Simulation summary

According to DFT-r2SCAN, the defect pair of aluminum and off-center chlorine, each replacing one ruthenium atom, in ruthenium (Ru) in P6_3/mmc (96-site cell, d_pair = 3.57 Å, site-to-site distance 3.79 Å, 2 host neighbors in common, CN(Cl–Ru) = 3) has a change in relaxation volume upon pair formation of -0.1 Å3, a largest displacement among the host lattice atoms of 0.09 Å, a net Bader charge of aluminum of 1.99 e, a closest Al-Ru contact of 2.65 Å, an offset Δr(Al) from the lattice site of 0.02 Å and a net Bader charge of chlorine of -0.47 e.